RaTe (Fm-3m), (110) surface, 12.6 Å film by PET-MAD-S 1.6 (machine-learned potential) -> E_surf 0.51 J m-2
Sr4SbBr5 (C2/m), (010) surface, 9.2 Å film by BEEF-vdW (remark: doubtful: it includes the strain energy of another functional's geometry) -> E_surf 0.40 J m-2
Ti4NiZn (P4/mmm), (101) surface, 11.4 Å film by HSE06 (remark: doubtful: it includes the strain energy of another functional's geometry) -> E_surf 2.26 J m-2
tetragonal Ti2Ni2CuAl5 (100) (P4/mbm, #127), 17.4 Å slab by HSE06 (remark: doubtful: it includes the strain energy of another functional's geometry) -> E_surf 2.03 J m-2
orthorhombic Mg5Rh6Cu (001) (Immm, #71), 13.0 Å slab by PET-MAD-S 1.6 (machine-learned potential) -> E_surf 1.79 J m-2
orthorhombic MgY2 (001) (Cmcm, #63), 5.4 Å slab by HSE06 (remark: doubtful: it includes the strain energy of another functional's geometry) -> E_surf 0.92 J m-2
Co4PdNi (P3m1), (11-20) surface, 5.1 Å film by PET-OMat-S (machine-learned potential) -> E_surf 2.15 J m-2
tetragonal Be2SnGeP4 (100) (I-4, #82), 7.9 Å slab by SevenNet-l3i5+D3(BJ) (machine-learned potential) (remark: doubtful: the cells may differ in a second way, such as a distortion that only some of them made, so their differences needn't come from the stated change) -> E_surf 1.06 J m-2
trigonal Ir2BiO6 (11-20) (P-31m, #162), 10.6 Å slab by PBEsol (remark: not the ground state; doubtful) -> E_surf 1.32 J m-2
monoclinic SrPt2InSb (010) (P21/m, #11), 4.5 Å slab by HISS+SOC (remark: doubtful: it includes the strain energy of another functional's geometry) -> E_surf 0.74 J m-2
hexagonal HfMoAs (10-10) (P-62m, #189), 6.1 Å slab by r2SCAN -> E_surf 2.09 J m-2
trigonal RaAs2O6 (10-11) (P-31m, #162), 13.9 Å slab by r2SCAN+rVV10 (remark: doubtful: the cell isn't fully relaxed) -> E_surf 0.67 J m-2
Ta2RuFe3 (P63/mmc), (10-10) surface, 4.1 Å film by HSE06 (remark: doubtful: it includes the strain energy of another functional's geometry) -> E_surf 2.42 J m-2
IrRh2Pt (P4/mmm), (110) surface, 5.7 Å film by TM (remark: doubtful: it includes the strain energy of another functional's geometry) -> E_surf 3.01 J m-2
orthorhombic VNiSi (100) (Pnma, #62), 11.8 Å slab by r2SCAN (remark: doubtful: it includes the strain energy of another functional's geometry) -> E_surf 3.15 J m-2
SrSnS2F (P4/nmm), (100) surface, 3.9 Å film by PBEsol -> E_surf 0.48 J m-2